DFT results

[r²SCAN] CaPtZn [P-62m]: CIELAB lightness = 84, a* coordinate in CIELAB color space = -6, CIELAB b* = 16, CIELAB chroma C* = 17
[r²SCAN+U] TlNiPdF5 [Imma]: CBM effective mass = 2.10 m_0
[r²SCAN+rVV10 shifted to the HSE06 gap] triclinic FeIn2Te3Se [P1, triclinic]: theoretical onset energy in excess of the band gap Eg = 0.13 eV, threshold energy for direct absorption of 10 per micrometer = 2.47 eV, α_dir(589 nm) = 4.3 per μm, ideal solar cell efficiency for a 0.5 μm thick absorber with direct absorption only = 22.8 %
[r²SCAN+rVV10] triclinic C14H15N3O4S [P-1, triclinic]: nearest-neighbour H–N distance = 1.02 Å, nearest-neighbour C–H distance = 1.08 Å, nearest-neighbour C–O distance = 1.23 Å, nearest-neighbour O–N distance = 1.23 Å, nearest-neighbour C–N distance = 1.33 Å, smallest carbon–carbon separation d_min = 1.36 Å
[r²SCAN] orthorhombic La4NS3 [Cmmm, orthorhombic]: lanthanum 5d density of states at the Fermi energy per eV per lanthanum atom = 0.64, lanthanum 4f density of states at the Fermi energy per eV per lanthanum atom = 0.13, nitrogen 2p density of states at the Fermi energy per eV per nitrogen atom = 0.055, sulfur 3p density of states at the Fermi energy per eV per sulfur atom = 0.056
[r²SCAN] monoclinic Y3CuSi3 [C2/m, monoclinic]: mean Y Bader volume = 16.3 Å^3, mean Cu Bader volume = 16.6 Å^3, mean Si Bader volume = 24.9 Å^3
[r²SCAN+U] Li2BaMnV2O8 [P-3]: absolute value of eQV_zz/h at the barium nucleus = 46.8 MHz, position of the highest-frequency peak in the barium NQR spectrum = 23.4 MHz, EFG Vzz (Mn) = -1.37 ×10²¹ V/m², Mn-site field-gradient asymmetry parameter = 0.00, absolute value of eQV_zz/h at the manganese nucleus = 10.9 MHz, position of the highest-frequency peak in the manganese NQR spectrum = 3.28 MHz
[r²SCAN] orthorhombic ScNi3B2 [Imma, orthorhombic]: elastic shear modulus = 122 GPa, Young's modulus E = 310 GPa, Poisson's ratio (μ) = 0.27, ρ = 6.62 g/cm³, hydrostatic bulk modulus = 220 GPa, universal anisotropy index A^U = 0.22
[r²SCAN+U] CsMn2P6O18 [P-1]: net magnetization = 0.00 μB/atom
[HSE06] monoclinic NiPt3Te8 [C2/m, monoclinic]: largest absolute integrated magnetization in any Ni atomic sphere = 0.98 μB
[r²SCAN+rVV10] monoclinic Pa6P2Te3S [C2/m, monoclinic]: 450 nm reflectance = 36 %, 550 nm reflectance = 32 %, 633 nm reflectance = 37 %, 650 nm reflectance = 38 %
[r²SCAN] PdGaO2 [R-3m]: enthalpy of formation = -1.43 eV atom⁻¹